the gas-phase reaction Sr(NEt2)2 → SrH(NEt2) + EtN=CHMe was studied in ωB97M-V//PBE0-D3(BJ) (remark: not checked against measurements), where its Gibbs free energy of reaction at 700 K and 1 bar equals 8 kJ mol⁻¹.